Calculations on HgNO₃ in R3m with PBEsol yield a single-crystal elastic constant C33 of 27.08 GPa, a single-crystal elastic constant C44 of 3.41 GPa, a polycrystalline Poisson's ratio ν (Hill average) of 0.410, a polycrystalline longitudinal elastic wave velocity vl of 2.401 km s⁻¹, a transverse sound velocity vt of the polycrystalline aggregate of 0.937 km s⁻¹ and a ΘD (elastic) of 132.1 K.
Calculations on Ba3ZrHf2O9 in P4/mmm with PBEsol yield a single-crystal elastic constant C33 of 336.2 GPa and a single-crystal elastic constant C44 of 89.90 GPa.
In experiments on Bi2O2Se (I4/mmm), the Poisson's ratio is 0.36, the longitudinal speed of sound is 3541 m/s and the transverse speed of sound is 1.637 km/s. Calculations on Bi₂O₂Se in I4/mmm with PBE+D3(BJ) yield a single-crystal elastic constant C33 of 124.2 GPa, a single-crystal elastic constant C44 of 19.58 GPa, a polycrystalline Poisson's ratio ν (Hill average) of 0.315, a polycrystalline longitudinal elastic wave velocity vl of 3.728 km s⁻¹, a transverse sound velocity vt of the polycrystalline aggregate of 1.937 km s⁻¹ and a ΘD (elastic) of 242.8 K.
With r2SCAN, we obtain for MgSr₃O₄ in P4/mmm a single-crystal elastic constant C33 of 185.6 GPa, a single-crystal elastic constant C44 of 57.98 GPa, a polycrystalline Poisson's ratio ν (Hill average) of 0.235, a polycrystalline longitudinal elastic wave velocity vl of 6.176 km s⁻¹, a transverse sound velocity vt of the polycrystalline aggregate of 3.636 km s⁻¹ and a ΘD (elastic) of 479.9 K.